## ZnAlAsSe in #160
r2SCAN+rVV10 results
ΔEf: -0.71 eV per atom

## TaS2Cl2 in #12
r2SCAN+D4 results
B0: 28 GPa

## TaNbO5 in #109, (001)-oriented surface
r2SCAN meta-GGA results
remark: may be polar
surface energy: 0.86 J/m2

## RuAl2 in #180
r2SCAN meta-GGA results
ΔEf: -0.75 eV per atom

## Na2Cu2MgZnTe4 in #11
HSE06 with spin-orbit coupling results
computed band gap Eg: 1.18 eV

## Na2P in P-6m2
r2SCAN meta-GGA results
mean atomic volume: 23.8 Å^3/atom

## K3Ta(O2)4 in I-42m
HSE06 hybrid DFT results
computed minimum vertical gap between the valence and conduction bands: 5.62 eV

## NaNi30Zn20InGe4 in C2/m, (001) surface
RPBE results
remark: on the NaNi4Zn2In side of (001), C next to Ni, O to Na, Ni and Zn
RPBE activation energy for CO2 dissociation from the gas phase: 0.62 eV
RPBE activation energy for CO2* dissociation: 0.73 eV
transition-state energy ETS for dissociative adsorption of CO2 with the RPBE functional: 0.62 eV

## Li2Hf3Te7 in R3
r2SCAN meta-GGA results
magnetic moment: 0.00 μB per atom

## Ti4C3Bi in #194
r2SCAN meta-GGA results
modulus of elasticity in shear: 93 GPa
Young's modulus: 234 GPa

## LiGeVO4 in Imma
r2SCAN+U results
ΔEf: -2.27 eV per atom

## LiCuAl in P3m1
r2SCAN meta-GGA results
modulus of elasticity in shear: 62.3 GPa
Young's modulus: 150 GPa

## Ba3Ca4H12BrCl in #107, (001)-oriented surface
r2SCAN meta-GGA results
surface energy: 0.10 J/m2

## MnCo6Ni6B in #148
r2SCAN meta-GGA results
ΔEf: 0.00 eV per atom

## Ti7WN8 in #225, (100)-oriented surface
r2SCAN meta-GGA results
surface energy: 1.44 J/m2

## Zr22TaNbO24N16 in #6
r2SCANh results
mean atomic volume: 14.1 Å^3/atom

## CaAu5Al in I-4m2, (321) surface
r2SCAN meta-GGA results
surface energy: 0.91 J/m2

## Ba8Ru7O24 in #164
HSE06 hybrid DFT results
computed band gap Eg: 1.55 eV

## LiInHfZrS6 in #5
r2SCAN+rVV10 results
magnetic moment: 0.00 μB per atom

## Ba5Hg3O in P4/nmm, (001) surface
r2SCAN meta-GGA results
remark: on the BaO side of (001), N next to Ba, H to Ba and O
NH3 dissociation barrier relative to the adsorbed molecule at the r2SCAN level: 0.19 eV
NH3 dissociation TS energy (r2SCAN): -0.37 eV

## Hf3GeB4 in #187, (10-13)-oriented surface
GGA-PBEsol results
surface energy: 2.73 J/m2

## MgTi4N5 in #71
r2SCAN meta-GGA results
magnetic moment: 0.00 μB per atom

## CrMn11P23N in P1
r2SCAN meta-GGA results
modulus of elasticity in shear: 108 GPa
Young's modulus: 251 GPa

## delafossite CoPdO2 in R-3m
r2SCAN+U results
density: 7.99 g/cm3
decomposition energy (negative if stable): -16 meV/atom
electronic density of states at the Fermi level N(EF): 0.12 per eV per atom